Formula & Space group & Case & Functional & Remark & Result \\
\hline
Ba3Ti2VO8 & P-3m1 & - & r2SCAN + spin-orbit coupling & - & orbital moments (spins along [0.01 0.03 1], V) -0.024 μB \\
Ba2SrIn3 & Cmmm & - & DFT (r2SCAN) & - & elastic constant (C33) 41.4 GPa \\
LaPdPt & Imma & - & DFT (r2SCAN) & - & field gradient Vzz (Pt) -26.3 ×10²¹ V/m²; field gradient's asymmetry (Pt) 0.28 \\
Cr4ZnGaC2 & P-6m2 & - & r2SCAN + spin-orbit coupling & - & orbital moments (spins along c, Ga) -0.002 μB; orbital moments (spins along a, Ga) 0.000 μB \\
W3Zr on amorphous SiO2 & - & - & DFT (r2SCAN) & a learned potential made the glass & unrelaxed work of separation 2.034 J/m² \\
MnCoAs & Pnma & - & r2SCAN + spin-orbit coupling & - & orbital moments (spins along b, Mn) 0.015 μB; orbital moments (spins along b, As) 0.003 μB; orbital moments (spins along a, Mn) 0.018 μB; orbital moments (spins along a, Co) 0.037 μB; orbital moments (spins along a, As) 0.002 μB \\
GdBi2O4Cl & P4/mmm & - & r2SCAN + spin-orbit coupling & - & orbital moments (spins along c, Gd) 0.016 μB; orbital moments (spins along [110], Gd) 0.016 μB \\
Ca4NiO6 & R-3c & Ni_i & r2SCAN with HSE06 band edges & further charges may be stable & transition level below conduction band (+1/0) 0.49 eV \\
Sc3MnGa3Si2 & P-62m & - & r2SCAN + spin-orbit coupling & - & orbital moments (spins along c, Mn) 0.024 μB; orbital moments (spins along a, Mn) 0.017 μB \\
LaMg2Au2Ge2 & R-3m & Au-197 Mossbauer data & DFT (r2SCAN) & - & quadrupole splitting (Au) 1.32 mm/s; field gradient Vzz (Au) 12.4 ×10²¹ V/m²; field gradient's asymmetry (Au) 0.00 \\
TlMgAuSe2 & P2/c & - & r2SCAN+rVV10 & - & field gradient Vzz (Au) -48.7 ×10²¹ V/m²; field gradient's asymmetry (Au) 0.36; quadrupole coupling size (Au) 645 MHz; highest NQR line (Au) 329 MHz \\
HfTiO4 & P2/c & Al on Ti's site, in the growth that favours it most & r2SCAN with HSE06 band edges & - & formation energy with Fermi level in mid gap 0.50 eV \\
Ni3Pt4Al & I4/mmm & - & r2SCAN + spin-orbit coupling & - & orbital moments (spins along c, Pt) 0.055 μB; orbital moments (spins along c, Al) 0.001 μB; orbital moments (spins along a, Pt) 0.064 μB; orbital moments (spins along a, Al) -0.004 μB \\
Fe5IrSi2 & P-4m2 & - & DFT (r2SCAN) & - & elastic constant (C66) 20.2 GPa \\
La6CoAu2N & P2_1/c & Au-197 Mossbauer data & DFT (r2SCAN) & - & quadrupole splitting (Au) -1.65 mm/s; field gradient Vzz (Au) -13.9 ×10²¹ V/m²; field gradient's asymmetry (Au) 0.85 \\
KY3F10 & Fm-3m & Hf on Y's site, in the growth that favours it most & r2SCAN with HSE06 band edges & - & formation energy with Fermi level at valence band top (charge 0) 1.11 eV \\
K2PbP4O12 & I-4 & - & DFT (r2SCAN) & - & rms displacement at 298 K (O, c) 0.120 Å; rms displacement at 298 K (O, perpendicular to c) 0.122 Å \\
M-type lutetium tantalate & - & Zr_Lu & hybrid DFT (HSE06) & - & transition level below conduction band (0/-1) 0.45 eV \\
Sc2MnIn & P4/mmm & - & r2SCAN + spin-orbit coupling & - & orbital moments (spins along c, Mn) 0.010 μB; orbital moments (spins along a, Mn) 0.011 μB; orbital moments (spins along a, In) -0.004 μB \\
Sc2(CN2)3 (scandium carbodiimide) & R-3c & absolute temperature 300 K & DFT (r2SCAN) & - & lattice thermal conductivity within one 100 nm grain (c) 6.4 W/(m K) \\
Nb6InSb & Pm-3 & - & DFT (r2SCAN) & - & permittivity at 633 nm (ε1) 0.77 \\
IrAl3 & Cmcm & - & DFT (r2SCAN) & - & field gradient Vzz (Ir) 16.3 ×10²¹ V/m²; field gradient's asymmetry (Ir) 0.97; quadrupole coupling size (Ir) 321 MHz; highest NQR line (Ir) 184 MHz \\
SiO2(110) (I-42d)/Sr2TiO4(110) & - & - & r2SCAN+rVV10 & - & work of separation 1.11 J/m²; interface dipole 0.94 eV \\
rhombohedral lanthanum aluminate & - & v_Al–Sr_La center & DFT (r2SCAN) & the host may rearrange around Sr_La–v_Al(+1); a lower state of Sr_La–v_Al(+1) may be missing; the host may rearrange around Sr_La–v_Al(0); a level of Sr_La–v_Al may be missing & transition level above valence band (+1/0) -0.13 eV \\